Q: What does MS2 give for Na2AuInP2 in P-4m2, No. 115?
A: The E_f is -0.25 eV/atom.

Task: estimate the DFT (PBE) result for NaRb3H4 in Fmm2, No. 42.
Answer: E_f -0.13 eV/atom